DFT results

formula	space group	method	ħω_p [eV]	root mean square (RMS) electron velocity on the Fermi surface [×10⁵ m/s]	ρ0 × λ [×10⁻¹⁶ Ω m²]	lowest plasma frequency ωp [eV]	highest plasma frequency ωp in any direction [eV]	resistivity–mean free path product along the best axis [×10⁻¹⁶ Ω m²]
CaLaCo2Ge4	Amm2	DFT-r2SCAN	2.55	2.87	23.9	1.75	3.02	18.0
HfMn4B2	Cmmm	DFT-r2SCAN	3.27	3.45	17.5	1.59	4.20	10.3
MgIr2Ga3	Cmmm	DFT-r2SCAN	6.09	9.91	13.8	5.48	6.90	12.6
Ba2Pd6InAs	R-3m	DFT-r2SCAN	1.01	2.47	153	0.78	1.11	133
LaY2Co9	R-3m	DFT-r2SCAN	2.83	2.27	18.0	2.54	3.34	13.7
Ca3CrN3	P6_3/m	DFT-r2SCAN	1.10	1.73	75.7	0.82	1.51	37.0
Y2CuAu3Ge4	P-4m2	DFT-r2SCAN	3.67	5.67	22.3	2.14	4.23	17.0
CaPd2Ge	Pnma	DFT-r2SCAN	3.70	5.13	19.1	3.32	4.32	14.7